- GaN cluster model Ga(OH)₂(H₂O)-NHGa(OH)₂(H₂O) in the intermediate state of its Ga–N bond-breaking reaction with H₂SO₄ in water, 3 further explicit waters, etchant at 1 mol/L, its parts already together, a path on which the metal first binds the new group; at this point: with the bond whole and a new group other than water on the metal: B3LYP-D4/C-PCM d(Ga–N) for the bond to the leaving group 2.004 Å
- intermediate minimum along the Ga-N bond cleavage of Ga(OH)F(H₂O)-NHGa(OH)₂(H₂O) (a model cluster of GaN) by HF with H₃O⁺ in aqueous solution, 3 further explicit waters, etchant at 1 mol/L, its parts already together, a path on which the metal first binds the new group; at this point: with the bond whole and a new group other than water on the metal: B3LYP-D4/C-PCM d(Ga–N) for the bond to the leaving group 1.964 Å